{"formula": "HfTaC2", "sg": "P4/mmm, tetragonal", "xc": "PET-OMat-S (machine-learned potential)", "single-crystal elastic constant C44 [GPa]": 168.6, "Poisson's ratio νH in the Hill approximation": 0.212, "longitudinal acoustic velocity (polycrystalline average) [km/s]": 6.260, "vt (polycrystal) [km/s]": 3.783, "θD^el [K]": 546.9}